Calculations on a film, in (110) orientation, of ScPd (film thickness ~9 Å) with mBEEF yield a work function Φ of 2.77 eV.

Calculations on a neutral interstitial B atom (B_i) in CrPd14Ag in P4/mmm (32-atom supercell) with HSE06 hybrid DFT yield a mean density of states in a window of roughly ±0.4 eV centred on EF of 0.552 states/eV per atom, a spin polarization near the Fermi level of 46.62 %, a total spin moment ms of the cell of 1.595 Bohr magnetons and a largest single-site spin moment (m_max) of 3.554 Bohr magnetons.

Calculations on the Mg2Y3Au2AgIn (110) surface in Amm2 (film 5.8 angstroms in thickness) with optPBE-vdW yield a calculated band gap Eg of 0.00 eV.

With HSEsol, we obtain for the V3PdCu (110) surface in I4mm (film 4.2 angstroms in thickness) (remark: doubtful: it includes the strain energy of another functional's geometry) a surface formation energy of 2.29 J/m².

Calculations on CrIr5 in Amm2 with r2SCAN meta-GGA (remark: without LO-TO splitting) yield a highest-frequency Γ mode without LO–TO splitting of 263 cm^-1.

Calculations on HgGa4Sb4Te in Cm with r2SCAN meta-GGA yield a mean atomic volume of 30.0 Å^3/atom.

With rVV10, we obtain for Cr substituting for V in V2CdCl6 in C2/m (1 in 6) (remark: not the ground state) a substitution energy of 0.90 eV.

Calculations on the Ga2AlNAs2 (010) surface in Cm (film 7.5 angstroms in thickness) with HISS yield an electron affinity χ of 3.44 eV.